Simulation summary

With DFT-r2SCAN, we obtain for SrTe2O5 (space group P21/c) a number of electrons in occupied 5s states per Te atom of 1.3, an occupied Te 5s band centre relative to the VBM of -7.90 eV, a number of electrons in occupied 5p states per Te atom of 1.9, an occupied Te 5p band centre relative to the VBM of -3.75 eV, a number of electrons in occupied 2p states per O atom of 5.0 and an occupied O 2p band centre relative to the VBM of -2.09 eV.

With DFT-r2SCAN, we obtain for monoclinic K3H5P4O14 (space group C2/c, monoclinic) a number of electrons in occupied 2p states per O atom of 5.0 and an occupied O 2p band centre relative to the VBM of -2.70 eV.

Calculations on CsTlPdBr4 (space group Pmmm) with r2SCAN+rVV10 yield a number of electrons in occupied 5p states per Cs atom of 6.0, an occupied Cs 5p band centre relative to the VBM of -7.07 eV, a number of electrons in occupied 6s states per Tl atom of 2.0, an occupied Tl 6s band centre relative to the VBM of -3.43 eV, a number of electrons in occupied 6p states per Tl atom of 0.8 and a number of electrons in occupied 4d states per Pd atom of 8.9.

With r2SCAN+rVV10, we obtain for trigonal Cs3Cd2GeCl9 (space group P-3m1, trigonal) a number of electrons in occupied 4p states per Ge atom of 1.5, a number of electrons in occupied 3p states per Cl atom of 5.7 and an occupied Cl 3p band centre relative to the VBM of -2.48 eV.

Calculations on monoclinic zirconium niobium gold carbide (Zr4Nb2Au3C3) (space group C2/c, monoclinic) with DFT-r2SCAN yield a number of electrons in occupied 2p states per C atom of 3.2 and an occupied C 2p band center relative to the Fermi level of -3.60 eV.

Calculations on Zr2GaAl5 (space group Pbam) with DFT-r2SCAN yield a number of electrons in occupied 3p states per Al atom of 2.1 and an occupied Al 3p band center relative to the Fermi level of -4.17 eV.

With DFT-r2SCAN, we obtain for orthorhombic TiPd2Pt intermetallic (space group Cmcm, orthorhombic) a number of electrons in occupied 3d states per Ti atom of 2.7, an occupied Ti 3d band center relative to the Fermi level of -2.77 eV, a number of electrons in occupied 4d states per Pd atom of 9.3, an occupied Pd 4d band center relative to the Fermi level of -3.46 eV, a number of electrons in occupied 5d states per Pt atom of 9.0 and an occupied Pt 5d band center relative to the Fermi level of -3.73 eV.

Calculations on tetragonal yttrium nickel germanide (YNi2Ge2) (space group I4/mmm, tetragonal) with DFT-r2SCAN yield a number of electrons in occupied 4p states per Ge atom of 3.1 and an occupied Ge 4p band center relative to the Fermi level of -3.62 eV.

Calculations on monoclinic Na8As2Se (space group C2/m, monoclinic) with r2SCAN+rVV10 yield a number of electrons in occupied 4s states per As atom of 1.8, an occupied As 4s band centre relative to the VBM of -9.03 eV, a number of electrons in occupied 4p states per As atom of 4.8, an occupied As 4p band centre relative to the VBM of -0.85 eV, a number of electrons in occupied 4p states per Se atom of 5.3 and an occupied Se 4p band centre relative to the VBM of -2.48 eV.

With r2SCAN+rVV10, we obtain for triclinic C12H12BN8O4PbRe (space group P-1, triclinic) a number of electrons in occupied 6s states per Pb atom of 1.9, an occupied Pb 6s band centre relative to the VBM of -5.32 eV, a number of electrons in occupied 6p states per Pb atom of 1.1, an occupied Pb 6p band centre relative to the VBM of -2.92 eV, a number of electrons in occupied 5d states per Re atom of 3.9 and an occupied Re 5d band centre relative to the VBM of -5.12 eV.

Calculations on tetragonal molybdenum cobalt boride (Mo2CoB2) (space group P4/mbm, tetragonal) with DFT-r2SCAN yield a number of electrons in occupied 4d states per Mo atom of 5.2, an occupied Mo 4d band center relative to the Fermi level of -3.72 eV, a number of electrons in occupied 3d states per Co atom of 7.7, an occupied Co 3d band center relative to the Fermi level of -2.87 eV, a number of electrons in occupied 2p states per B atom of 2.5 and an occupied B 2p band center relative to the Fermi level of -4.88 eV.

Calculations on orthorhombic Sc5In2Ga2 intermetallic (space group Cmce, orthorhombic) with DFT-r2SCAN yield a number of electrons in occupied 4s states per Ga atom of 1.2, an occupied Ga 4s band center relative to the Fermi level of -6.56 eV, a number of electrons in occupied 4p states per Ga atom of 2.8 and an occupied Ga 4p band center relative to the Fermi level of -2.01 eV.